Computed values

Within r²SCAN+U, triclinic NiGa(BO3)2 [P-1] is found to have a net magnetization of 0.0 μ_B/atom.

tetragonal Ti2AuIn [P4/mmm] was studied in r2SCAN meta-GGA, where its net magnetization equals 0.6 μ_B/atom.

PuGeOSe2 [P21/m] was studied in r2SCAN meta-GGA, where its net magnetization equals 0.9 μ_B/atom.

Within r²SCAN+rVV10, monoclinic K3Y2UTe6 [C2/m] is found to have a net magnetization of 0.2 μ_B/atom.